First-principles data

At the HISS level, a missing In atom paired with a substitutional Ti impurity at the In site in bixbyite indium sesquioxide (on the In site with 6 O neighbours at a mean 2.18 Å and the In site with 6 O neighbours at a mean 2.19 Å, net spin 1 μB at charge -1 and 0 μB at charge -2, in a metastable form at charge -1) (remark: one charge is never the lowest (negative U); such values missed their lab check) shows a relaxation energy in charge state -1, from the equilibrium geometry of charge state -2 of 1.24 eV, a Huang–Rhys factor in charge state -1, starting from the geometry of charge state -2 of 38, an effective vibrational quantum ħΩ at charge -1 along the generalized coordinate Q between charge states -1 and -2 of 29 meV, a relaxation energy in charge state -2, from the equilibrium geometry of charge state -1 of 1.32 eV, a Huang–Rhys factor in charge state -2, starting from the geometry of charge state -1 of 36 and an effective vibrational quantum ħΩ at charge -2 along the generalized coordinate Q between charge states -1 and -2 of 33 meV.
According to DD-r2SCAN, a substitutional Ta impurity at the Hf site paired with a substitutional Ba impurity at the Hf site in baddeleyite-type hafnium dioxide (net spin 1 μB at charge +2 and 0 μB at charge +1) (remark: from an extrapolated curve; such values missed their lab check) has a relaxation energy in charge state +2, from the equilibrium geometry of charge state +1 of 1.22 eV and a Huang–Rhys factor in charge state +2, starting from the geometry of charge state +1 of 41.
At the hybrid DFT (HSE06) level, a substitutional F impurity at the O site in hexagonal lanthanum(III) oxide (P-3m1, no. 164) (on the O site with 6 La neighbours at a mean 2.73 Å, net spin 0 μB at charge +1 and 1 μB at charge 0) (remark: such values missed their lab check) shows a relaxation energy in charge state +1, from the equilibrium geometry of charge state 0 of 1.02 eV, a Huang–Rhys factor in charge state +1, starting from the geometry of charge state 0 of 29, an effective vibrational quantum ħΩ at charge +1 along the generalized coordinate Q between charge states +1 and 0 of 29 meV and an effective vibrational quantum ħΩ at charge 0 along the generalized coordinate Q between charge states +1 and 0 of 27 meV.
At the DD-r2SCAN level, a C interstitial defect paired with a Sb substitutional in silicon (net spin 0 μB at charge +1 and 1 μB at charge 0) (remark: such values missed their lab check) shows a relaxation energy in charge state +1, from the equilibrium geometry of charge state 0 of 0.18 eV, a Huang–Rhys factor in charge state +1, starting from the geometry of charge state 0 of 8.7, an effective vibrational quantum ħΩ at charge +1 along the generalized coordinate Q between charge states +1 and 0 of 20 meV, a relaxation energy in charge state 0, from the equilibrium geometry of charge state +1 of 0.11 eV, a Huang–Rhys factor in charge state 0, starting from the geometry of charge state +1 of 5.5 and an effective vibrational quantum ħΩ at charge 0 along the generalized coordinate Q between charge states +1 and 0 of 20 meV.
At the DD-r2SCAN level, a missing O atom paired with a substitutional Al impurity at the Si site in α-quartz silicon dioxide (net spin 0 μB at charge +1 and 1 μB at charge 0, in a metastable form at charge 0) (remark: one charge is never the lowest (negative U); such values missed their lab check) shows a relaxation energy in charge state +1, from the equilibrium geometry of charge state 0 of 1.86 eV and a relaxation energy in charge state 0, from the equilibrium geometry of charge state +1 of 2.07 eV.
According to DFT (r2SCAN), a Cd substitutional in cubic carbon (Fd-3m, no. 227) (net spin 2 μB at charge 0 and 1 μB at charge -1) (remark: such values missed their lab check) has a relaxation energy in charge state 0, from the equilibrium geometry of charge state -1 of 0.09 eV, a Huang–Rhys factor in charge state 0, starting from the geometry of charge state -1 of 1.6, an effective vibrational quantum ħΩ at charge 0 along the generalized coordinate Q between charge states 0 and -1 of 54 meV, a relaxation energy in charge state -1, from the equilibrium geometry of charge state 0 of 0.08 eV, a Huang–Rhys factor in charge state -1, starting from the geometry of charge state 0 of 1.5 and an effective vibrational quantum ħΩ at charge -1 along the generalized coordinate Q between charge states 0 and -1 of 54 meV.
At the DFT (r2SCAN) level, a substitutional Ir impurity at the Zn site in zinc(II) oxide (net spin 2 μB at charge +1 and 3 μB at charge 0) (remark: one charge would lose its carrier to a band; such values missed their lab check) shows a relaxation energy in charge state +1, from the equilibrium geometry of charge state 0 of 0.94 eV.
According to HISS, a missing Ga atom paired with a substitutional Al impurity at the Ga site in gallium(III) nitride (net spin 2 μB at charge +1 and 3 μB at charge 0, in a metastable form at charge +1) (remark: may be a broken-symmetry spin state; the spin is unsure; such values missed their lab check) has a relaxation energy in charge state +1, from the equilibrium geometry of charge state 0 of 0.73 eV, a Huang–Rhys factor in charge state +1, starting from the geometry of charge state 0 of 16, an effective vibrational quantum ħΩ at charge +1 along the generalized coordinate Q between charge states +1 and 0 of 40 meV, a relaxation energy in charge state 0, from the equilibrium geometry of charge state +1 of 0.59 eV, a Huang–Rhys factor in charge state 0, starting from the geometry of charge state +1 of 13 and an effective vibrational quantum ħΩ at charge 0 along the generalized coordinate Q between charge states +1 and 0 of 40 meV.
At the DD-r2SCAN level, a substitutional C impurity at the Al site in aluminum nitride (net spin 1 μB at charge +2 and 0 μB at charge +1) (remark: from an extrapolated curve; such values missed their lab check) shows a relaxation energy in charge state +2, from the equilibrium geometry of charge state +1 of 2.60 eV.
According to DFT (r2SCAN), Si on N's site next to interstitial H in β-Si3N4 (P63/m) (on the N site with 3 Si neighbours at a mean 1.74 Å, net spin 0 μB at charge 0 and 1 μB at charge -1) (remark: one charge is never the lowest (negative U); such values missed their lab check) has a relaxation energy in charge state 0, from the equilibrium geometry of charge state -1 of 1.75 eV.
According to DD-r2SCAN, a missing Si atom paired with a substitutional P impurity at the Si site in 4H-silicon carbide (P63mc, no. 186) (on the hexagonal site of Si and the quasi-cubic site of Si, net spin 2 μB at charge +1 and 3 μB at charge 0, in a metastable form at charge +1) (remark: the same atoms are lower as another defect; may be a broken-symmetry spin state; the spin is unsure; such values missed their lab check) has a relaxation energy in charge state +1, from the equilibrium geometry of charge state 0 of 0.31 eV, a Huang–Rhys factor in charge state +1, starting from the geometry of charge state 0 of 4.7, an effective vibrational quantum ħΩ at charge +1 along the generalized coordinate Q between charge states +1 and 0 of 55 meV, a relaxation energy in charge state 0, from the equilibrium geometry of charge state +1 of 0.28 eV, a Huang–Rhys factor in charge state 0, starting from the geometry of charge state +1 of 4.4 and an effective vibrational quantum ħΩ at charge 0 along the generalized coordinate Q between charge states +1 and 0 of 52 meV.
According to hybrid DFT (HSE06), a substitutional Sb impurity at the Hf site in hafnon (hafnium orthosilicate) (net spin 0 μB at charge +1 and 1 μB at charge 0) (remark: one charge is never the lowest (negative U); such values missed their lab check) has a relaxation energy in charge state +1, from the equilibrium geometry of charge state 0 of 1.28 eV, a Huang–Rhys factor in charge state +1, starting from the geometry of charge state 0 of 22, an effective vibrational quantum ħΩ at charge +1 along the generalized coordinate Q between charge states +1 and 0 of 53 meV, a relaxation energy in charge state 0, from the equilibrium geometry of charge state +1 of 1.39 eV, a Huang–Rhys factor in charge state 0, starting from the geometry of charge state +1 of 24 and an effective vibrational quantum ħΩ at charge 0 along the generalized coordinate Q between charge states +1 and 0 of 51 meV.
According to HISS, a substitutional Cu impurity at the Mg site in magnesia (net spin 1 μB at charge 0 and 0 μB at charge -1) (remark: such values missed their lab check) has a relaxation energy in charge state 0, from the equilibrium geometry of charge state -1 of 1.48 eV, a Huang–Rhys factor in charge state 0, starting from the geometry of charge state -1 of 21, an effective vibrational quantum ħΩ at charge 0 along the generalized coordinate Q between charge states 0 and -1 of 65 meV, a relaxation energy in charge state -1, from the equilibrium geometry of charge state 0 of 1.54 eV, a Huang–Rhys factor in charge state -1, starting from the geometry of charge state 0 of 22 and an effective vibrational quantum ħΩ at charge -1 along the generalized coordinate Q between charge states 0 and -1 of 65 meV.
At the hybrid DFT (HSE06) level, Mg on Al's site next to a vacancy of O in alpha-Al2O3 (R-3c) (net spin 0 μB at charge +1 and 1 μB at charge 0) (remark: such values missed their lab check) shows a relaxation energy in charge state +1, from the equilibrium geometry of charge state 0 of 1.57 eV, a Huang–Rhys factor in charge state +1, starting from the geometry of charge state 0 of 25, an effective vibrational quantum ħΩ at charge +1 along the generalized coordinate Q between charge states +1 and 0 of 55 meV, a relaxation energy in charge state 0, from the equilibrium geometry of charge state +1 of 1.57 eV, a Huang–Rhys factor in charge state 0, starting from the geometry of charge state +1 of 25 and an effective vibrational quantum ħΩ at charge 0 along the generalized coordinate Q between charge states +1 and 0 of 56 meV.
According to HISS, a substitutional N impurity at the O site in anatase (titania) (net spin 0 μB at charge +1 and 1 μB at charge 0, in a metastable form at charge +1) (remark: one charge is never the lowest (negative U); a lower electronic state was found; such values missed their lab check) has a relaxation energy in charge state +1, from the equilibrium geometry of charge state 0 of 1.07 eV, a Huang–Rhys factor in charge state +1, starting from the geometry of charge state 0 of 20, an effective vibrational quantum ħΩ at charge +1 along the generalized coordinate Q between charge states +1 and 0 of 46 meV, a relaxation energy in charge state 0, from the equilibrium geometry of charge state +1 of 1.20 eV, a Huang–Rhys factor in charge state 0, starting from the geometry of charge state +1 of 21 and an effective vibrational quantum ħΩ at charge 0 along the generalized coordinate Q between charge states +1 and 0 of 51 meV.
At the hybrid DFT (HSE06) level, a F interstitial defect paired with a S substitutional in germanium (net spin 1 μB at charge 0 and 0 μB at charge -1) (remark: one charge is never the lowest (negative U); it has rearranged away from the named sites; from an extrapolated curve; such values missed their lab check) shows a relaxation energy in charge state -1, from the equilibrium geometry of charge state 0 of 0.44 eV.
At the DFT (r2SCAN) level, a substitutional Zn impurity at the Si site in zinc-blende Si0.5Ge0.5 (an ordered alloy, net spin 2 μB at charge 0 and 1 μB at charge -1) (remark: the spin is unsure; depends on the cell's size; from an extrapolated curve; such values missed their lab check) shows a relaxation energy in charge state -1, from the equilibrium geometry of charge state 0 of 0.02 eV and a Huang–Rhys factor in charge state -1, starting from the geometry of charge state 0 of 1.1.
At the hybrid DFT (HSE06) level, Sc on Hf's site next to a vacancy of O in HfZrO4 (Pc) (on the O site with 2 Hf + 2 Zr neighbours at a mean 2.19 Å, net spin 1 μB at charge 0 and 0 μB at charge -1, in a metastable form at charge 0) (remark: such values missed their lab check) shows a relaxation energy in charge state 0, from the equilibrium geometry of charge state -1 of 0.94 eV, a Huang–Rhys factor in charge state 0, starting from the geometry of charge state -1 of 25, an effective vibrational quantum ħΩ at charge 0 along the generalized coordinate Q between charge states 0 and -1 of 31 meV, a relaxation energy in charge state -1, from the equilibrium geometry of charge state 0 of 0.90 eV, a Huang–Rhys factor in charge state -1, starting from the geometry of charge state 0 of 24 and an effective vibrational quantum ħΩ at charge -1 along the generalized coordinate Q between charge states 0 and -1 of 31 meV.
According to DD-r2SCAN, a missing Zn atom paired with a substitutional Sn impurity at the Ga site in monoclinic IGZO (P2/m, no. 10) (with its cations ordered, net spin 1 μB at charge 0 and 0 μB at charge -1) (remark: one charge is never the lowest (negative U); such values missed their lab check) has a relaxation energy in charge state 0, from the equilibrium geometry of charge state -1 of 1.06 eV, a Huang–Rhys factor in charge state 0, starting from the geometry of charge state -1 of 31, an effective vibrational quantum ħΩ at charge 0 along the generalized coordinate Q between charge states 0 and -1 of 30 meV, a relaxation energy in charge state -1, from the equilibrium geometry of charge state 0 of 1.23 eV, a Huang–Rhys factor in charge state -1, starting from the geometry of charge state 0 of 32 and an effective vibrational quantum ħΩ at charge -1 along the generalized coordinate Q between charge states 0 and -1 of 34 meV.
At the DFT (r2SCAN) level, a substitutional vanadium impurity at the Ga site in gallium(III) phosphide (net spin 2 μB at charge 0 and 3 μB at charge -1) (remark: such values missed their lab check) shows a relaxation energy in charge state 0, from the equilibrium geometry of charge state -1 of 0.17 eV, a Huang–Rhys factor in charge state 0, starting from the geometry of charge state -1 of 8.9, an effective vibrational quantum ħΩ at charge 0 along the generalized coordinate Q between charge states 0 and -1 of 18 meV, a relaxation energy in charge state -1, from the equilibrium geometry of charge state 0 of 0.16 eV, a Huang–Rhys factor in charge state -1, starting from the geometry of charge state 0 of 8.4 and an effective vibrational quantum ħΩ at charge -1 along the generalized coordinate Q between charge states 0 and -1 of 18 meV.
At the HISS level, a substitutional Cr impurity at the Si site in orthorhombic disilicon dinitride oxide (Cmc21, no. 36) (net spin 3 μB at charge -3 and 4 μB at charge -4) (remark: one charge is never the lowest (negative U); the same atoms are lower as another defect; the spin is unsure; an unsure charge correction; such values missed their lab check) shows a relaxation energy in charge state -3, from the equilibrium geometry of charge state -4 of 0.88 eV, a Huang–Rhys factor in charge state -3, starting from the geometry of charge state -4 of 15, an effective vibrational quantum ħΩ at charge -3 along the generalized coordinate Q between charge states -3 and -4 of 47 meV, a relaxation energy in charge state -4, from the equilibrium geometry of charge state -3 of 0.85 eV, a Huang–Rhys factor in charge state -4, starting from the geometry of charge state -3 of 15 and an effective vibrational quantum ħΩ at charge -4 along the generalized coordinate Q between charge states -3 and -4 of 45 meV.
At the hybrid DFT (HSE06) level, a substitutional P impurity at the O site in beta-gallia (on the O site with 3 Ga neighbours at a mean 1.91 Å, net spin 0 μB at charge +3 and 1 μB at charge +2, in a metastable form at charge +3) (remark: it has rearranged away from the named sites; one charge is never the lowest (negative U); from an extrapolated curve; such values missed their lab check) shows a relaxation energy in charge state +2, from the equilibrium geometry of charge state +3 of 1.94 eV and a Huang–Rhys factor in charge state +2, starting from the geometry of charge state +3 of 51.